Calculated properties

Within PET-MAD-S 1.6 (machine-learned potential), a (001) slab of lautite (CuAsS) (film 8.0 angstroms in thickness) is found to have an E_surf of 1.11 J/m2.